Simulation summary

Σ41 (540)[001] symmetric tilt grain boundary in fcc Cu by r2SCAN (remark: a lower structure may exist; may depend on the cell's size) => shortest Cu-Cu contact 2.29 Å